Simulation summary

Task: estimate the DFT (r2SCAN) result for orthorhombic erbium aluminum nitride (Er2Al3N5) [Cmc21, #36].
Answer: E_f -1.67 eV atom⁻¹

Task: estimate the r2SCAN+rVV10 result for tetragonal Fe4CoNiPd2Al8 [P4/mmm, #123].
Answer: theoretical density 6.38 g/cm^3, formation energy ΔEcp relative to the most competing phases 30 meV per atom and electronic DOS g(EF) 0.27 per eV per atom